Calculations on a V_{Li}× center in lithium palladium bromide (Li₂PdBr₆) in P3̄1m, No. 162 (simulation box of 27 atoms) with TASK yield a calculated largest eigenvalue gap in the neighborhood of the Fermi level of 1.242 eV and a calculated energy separation between the highest filled and lowest empty states of 0.000 eV.
Calculations on a Si_{Ga} center (site 4 of 4) in ordered Ga₀.₈Al₀.₂P₀.₈Sb₀.₂ in Cm, No. 8 (1 out of 12) with DFT (PBEsol) yield a calculated largest eigenvalue gap in the neighborhood of the Fermi level of 0.580 eV and a calculated energy separation between the highest filled and lowest empty states of 0.000 eV.